DFT results

formula, space group, functional, result
C20H22Mo2N2O8, P-1, r²SCAN+rVV10, principal component of the electric field gradient at the nitrogen site -8.49 ×10²¹ V/m²; EFG asymmetry parameter η at the N site 0.27; unsigned quadrupole coupling constant (QCC) of N 4.19 MHz; highest N NQR frequency 3.43 MHz; principal component of the electric field gradient at the molybdenum site 5.52 ×10²¹ V/m²; EFG asymmetry parameter η at the Mo site 0.33
LiTl2CuS2, Ibam, r²SCAN+rVV10, principal component of the electric field gradient at the copper site -0.48 ×10²¹ V/m²; EFG asymmetry parameter η at the Cu site 0.17; unsigned quadrupole coupling constant (QCC) of Cu 2.56 MHz; highest Cu NQR frequency 1.29 MHz; principal component of the electric field gradient at the sulfur site -4.30 ×10²¹ V/m²; EFG asymmetry parameter η at the S site 0.69